formula	symmetry	method	result
BaZnAlSi₂	No. 119	r2SCAN	Ba 5d PDOS at EF (states/eV/Ba atom) 0.58; Zn 3d PDOS at EF (states/eV/Zn atom) 0.013; Al 3p PDOS at EF (states/eV/Al atom) 0.27; Si 3p PDOS at EF (states/eV/Si atom) 0.23
Y₂Mn₃Si₅	No. 8	r2SCAN	Y 4d PDOS at EF (states/eV/Y atom) 0.40; Mn 3d PDOS at EF (states/eV/Mn atom) 0.81; Si 3p PDOS at EF (states/eV/Si atom) 0.12